First-principles data

hexagonal PdVS2 (10-10) [No. 187], outermost layer V, subsurface PdS2
functional: r2SCAN
work function φ: 3.89 eV

orthorhombic Mg2C3 (dimagnesium tricarbide) [No. 58], nitrogen replacing carbon, on the 4g position, fractional coordinates 0.21, 0.88, 0
functional: DD-RSH-CAM
remark: further charges may be stable
(-/+) CTL above the VBM: 2.42 eV
(-/+) CTL below the CBM: 0.55 eV